Calculated properties

Compound  Symmetry  System  Functional  Remark  Energy of substitution [eV]
AgGaP₂Se₆  P-31c, #163  tin replacing gallium (Sn_Ga), site fraction 1/4  DFT-LDA  doubtful: it includes the strain energy of another functional's geometry  0.5
BaAg₂SnS₂Se₂  C2, #5  phosphorus replacing selenium (P_Se), site fraction 1/8  r²SCAN+SOC  doubtful: it includes the strain energy of another functional's geometry  1.7